Formula; Case; Method; Remark; Valence band maximum relative to the vacuum above [eV]; Conduction band minimum relative to the vacuum above [eV]
bilayer of WSSe (S-W-Se from the bottom) on MoSSe (Se-Mo-S from the bottom) in AbA CaC stacking; sites lettered from the bottom, anions in capitals, strained to a common lattice; rev-vdW-DF2; not checked against measurements; -4.746; -3.772